Calculated properties

formula & space group & system & functional & remark & result & experiment \\
\hline
Cu2Te & P4/nmm & - & r²SCAN+D3(BJ) & - & density ρ 8.416 g/cc; ⟨d_NN⟩ 2.618 Å; lattice constant a 4.067 Å; lattice constant c 6.077 Å; minimum nearest-neighbour distance for Cu 2.577 Å & Cu2Te (hexagonal, P6/mmm): density 7.27 g/cm³ \\
tetragonal Ti8Fe6IrPt & I4/mmm & -3% isotropic strain within the (110) plane & HSE06 & - & atomic volume 12.9 A^3/atom & - \\
B27-titanium monoboride & - & +4.5% axial strain along [100] at fixed cross-section & r2SCAN & - & ⟨d_NN⟩ 2.097 Å; shortest B–neighbor distance in the first coordination shell 1.814 Å; longest B–neighbour distance in the first coordination sphere 1.814 Å & - \\
trigonal TiPtSe2Te2 & P3m1 & - & rev-vdW-DF2 & - & formation energy from the elements -0.62 eV/atom & - \\
hexagonal manganese metal (Mn) & P63/mmc & - & r2SCAN & - & lattice constant a 2.460 Å; lattice constant c 11.95 Å; density ρ 8.739 g/cc; ⟨d_NN⟩ 2.442 Å; shortest Mn–neighbor distance in the first coordination shell 2.438 Å; longest Mn–neighbour distance in the first coordination sphere 2.460 Å & Mn (α, I-43m): density 7.4 g/cm³ (298 K) \\
rhombohedral Sr2PtNiO6 & R-3 & under biaxial strain of -1.5% in the (11-20) plane, other dimensions fixed & HSE06 & - & computed minimum vertical band gap 0.928 eV & - \\
trigonal Ge2PbS3 & P-3m1 & - & HSE06 & - & computed bandgap 0.28 eV & - \\
rhombohedral AgSb2S4 & R-3m & - & r²SCAN+D3(BJ) & - & density ρ 5.189 g/cc; ⟨d_NN⟩ 2.658 Å; lattice constant a 3.830 Å; lattice constant c 36.25 Å; mean distance between the S site and its first-shell neighbors 2.698 Å & - \\
orthorhombic NbCu6Al5 & Cmmm & - & SG4 & - & DOS within ~0.4 eV of E_F 0.397 states/eV per atom & - \\
C3H12TlN & R3m & at 3 GPa & GW (G0W0 from PBEsol) & - & computed bandgap 6.15 eV & - \\
rhombohedral BeZn4S5 & R3m & - & HSE06 & - & computed bandgap 3.73 eV & - \\
tetragonal ordered AuAl0.5Ga0.5Se2 & I-4 & - & r2SCAN & - & atomic volume 24.3 A^3/atom & - \\
tetragonal ordered GaP0.4As0.2Sb0.4 & I-4m2 & -3% isotropic strain within the (001) plane & r²SCAN+rVV10 & - & computed minimum vertical band gap 0.680 eV & - \\
tetragonal Sc3CoIn2 & P4/mmm & P = 5 GPa & PBEsol & doubtful & largest local magnetic moment (spin contribution) 0.554 Bohr magnetons & - \\
trigonal La2Sc3LuO9 & P3m1 & - & SevenNet-0 (machine-learned potential) & - & atomic volume 13.2 A^3/atom & - \\
rhombohedral AIS (AgInS2) & R-3m & - & SCAN & - & computed minimum vertical band gap 0.376 eV & AgInS2 (chalcopyrite, I-42d): band gap 1.87 eV (300 K) \\
MgS & P3m1 & - & r2SCAN & - & density ρ 2.062 g/cc; ⟨d_NN⟩ 2.451 Å; lattice constant a 4.015 Å; lattice constant c 26.01 Å; mean distance d_avg of the 4 nearest atoms from the Mg site 2.452 Å & MgS (cubic, Fm-3m): density 2.68 g/cm³ (298 K) \\
rhombohedral Au3CoSn3 & R-3 & - & rev-vdW-DF2 & - & total magnetic moment per atom 0.18 μB/atom & - \\
monoclinic ordered Cs1.5Na0.5AuSb & Pm & - & HSE06 & doubtful: it includes the strain energy of another functional's geometry & formation energy from the elements -0.50 eV/atom & - \\
trigonal CoAu2Ga2 & P3m1 & - & PBEsol & - & formation energy from the elements -0.07 eV/atom & - \\
tetragonal Pd9NiAg2 & P4/mmm & -3% isotropic strain within the (001) plane & r2SCAN & doubtful: the k-mesh, or the interpolation on it, may be too coarse & largest local magnetic moment (spin contribution) 1.057 Bohr magnetons & - \\
1T-PdSe2 & P-3m1 & - & r²SCAN-L & - & reflectance at 589 nm 68.95 %; n(589 nm) 2.711; extinction coefficient at 589 nm 4.599; n(193 nm) 1.679; extinction coefficient at 193 nm 0.772 & - \\
n-butane (C4H10) & - & P = 1 GPa & HSE06+D3 & - & atomic volume 7.0 A^3/atom & - \\
hexagonal VW3Se6Te2 & P-6m2 & - & r²SCAN+D3(BJ) & - & computed bandgap 0.00 eV & - \\
cubic ZrCuF6 & Fm-3m & same cell size and shape as ZrAuF6 & r2SCAN & - & total magnetic moment per atom 0.12 μB/atom & - \\
rhombohedral MnCr2SiSe6 & R3 & +2% isotropic strain within the (0001) plane & PBEsol+DMFT & - & largest persistent d-electron local moment in the paramagnet 4.383 Bohr magnetons; largest instantaneous d-electron local moment 4.436 Bohr magnetons & - \\
Ti5N4 & I4/m & - & MACE-MPA-0 (machine-learned potential) & - & formation energy from the elements -1.68 eV/atom & - \\
KCN5O2 & Cc & - & SevenNet-0 (machine-learned potential) & without LO-TO splitting & maximum zone-center phonon frequency (no LO-TO splitting) 1378 cm^-1 & - \\
trigonal Sc6AsN5 & P31m & +0.5% isotropic strain within the (0001) plane & PET-MAD-S 1.6 (machine-learned potential) & - & atomic volume 15.8 A^3/atom & - \\
trigonal TaNbSi3C5 & P3m1 & uniaxial strain ε = -2% along [1-100] & PBEsol & - & atomic volume 11.7 A^3/atom & - \\
trigonal MgMnTeO6 & P312 & P = 8 GPa & mTASK & not the ground state & total magnetic moment per atom 0.33 μB/atom & - \\
hexagonal Ti6SnBi2 & P-62m & - & PET-OMat-S (machine-learned potential) & - & VRH shear modulus G 24.71 GPa; E_Hill 68.44 GPa; elastic constant C11 134.2 GPa; elastic constant C12 100.8 GPa; elastic constant C13 82.66 GPa; elastic constant C33 108.7 GPa & - \\